| compound | space group | case | theory | calculated energy band gap [eV] |
|---|---|---|---|---|
| lunar caustic | P21212 | - | DFT-LDA | 1.96 |
| MgSbSe2Br | C2/m | (110) surface, 11.3 Å film | HSE | 2.26 |
| intermetallic In8Al(100) | I4/mmm | 20.3 Å thick layer | HISS | 0.00 |
| NaAcPb2S4 (sodium actinium lead sulfide) | I4/mmm | (100) surface, 14.8 Å thick layer | BEEF-vdW | 1.26 |
| intermetallic Rh2CuAl3 | P2/m | - | HSE | 0.00 |
| SiS2 | Pna21 | (100) surface, 11.7 Å film | GW (G₀W₀@r²SCAN) | 3.31 |
| intermetallic Fe5PtPdNi3 | Amm2 | - | GGA-PBEsol | 0.00 |
| Zr2Co2Al | Immm | (100) surface, 6.0 Å film | HSE | 0.00 |
| intermetallic LaIn3Bi2 | C2/c | - | HSE | 0.00 |
| LaAgMo2O8 | I-4 | - | HSE12s | 4.18 |
| Pt7SnSb2 (platinum tin antimonide) | I4/mmm | - | r²SCAN | 0.00 |
| Hg2As3Br(110) | C2/c | 12.1 Å thick layer | HSE | 1.58 |